Calculations on an ordered monolayer of the sulfonic acid C6H6O3S (R-SO3H → RSO3* + ½ H2, R = phenyl) on bare Al(111) (4.15 molecules per nm², 2 per cell) with r²SCAN+rVV10 on rev-vdW-DF2 geometries (remark: not checked against measurements) yield a work function of the uncoated surface of 4.15 eV.

Calculations on an ordered monolayer of the alcohol C8H18O (R-OH → RO* + ½ H2, R = octyl) on bare NiAl(110) (3.46 molecules per nm², 2 per cell) with optB88-vdW on rev-vdW-DF2 geometries (remark: not checked against measurements; noisy by about 0.05 eV) yield a work function of the uncoated surface of 4.88 eV.

Calculations on an ordered monolayer of the alkyne C8H6 (R-C≡CH → RCC* + ½ H2, R = phenyl) on adsorbate-free TiN(100) (molecular coverage 3.74 nm⁻², 1 per periodic cell) with optB88-vdW on rev-vdW-DF2 geometries (remark: not checked against measurements; noisy by about 0.05 eV) yield a work function of the uncoated surface of 3.20 eV.

With r²SCAN+rVV10 on rev-vdW-DF2 geometries, we obtain for an ordered monolayer of the thiol C11H24S (R-SH → RS* + ½ H2, R = undecyl) on bare Ir(111) (4.49 molecules per nm², 2 per cell) (remark: not checked against measurements) a work function of the uncoated surface of 5.64 eV.